Simulation summary

With HSE06@PBE, we obtain for a freestanding sheet of ZrHf2Se6 in C2/m (1 layer) an electron affinity (EA) of 4.66 eV.

Calculations on a neutral sulfur-site vacancy (next to 1 Mo and 2 Re) in a sheet of ReMoNbS6 (27-atom cell) with r2SCAN yield an electron affinity (EA) of 5.38 eV.

With LDA, we obtain for a (100) film of NaAlSi (about 8 Å thick) a unit-cell parameter a of 4.069 angstrom, a b-axis length of 7.187 angstrom, a ⟨d_NN⟩ of 2.656 angstrom and an out-of-plane distance between the outermost atoms of 6.075 angstrom.

Calculations on a neutral hafnium-on-zirconium antisite in ZrHf3O8 in I-42m (48-atom cell, from the pure elements) with r2SCAN (remark: doubtful) yield a formation energy of -0.10 eV.

Calculations on a germanium substitutional on indium in 3R-silver indium oxide (1 in 7) with PBEsol yield a substitution energy E_sub of 0.01 eV.

Calculations on SnSi4C5 in P3m1 with PBEsol (remark: doubtful: it includes the strain energy of another functional's geometry) yield an E_f of 0.05 eV/atom.

With LDA, we obtain for V substituting for Ti (next to 4 C and 2 N) in Ti4C3N in Pm-3m (1 in 16) a D(E) averaged from about 0.4 eV below to about 0.4 eV above E_F of 0.274 states/eV per atom.

With LDA, we obtain for a nickel substitutional on zinc (site 1 of 2) in Zn2MgO3 in P3m1 (12.5% Ni) a unit-cell parameter a of 3.193 angstrom, a unit-cell edge length c of 7.750 angstrom, an average distance from the dopant site to its 4 nearest neighbors of 1.930 angstrom and an atomic volume change ΔΩ/Ω_0 of -0.403 %.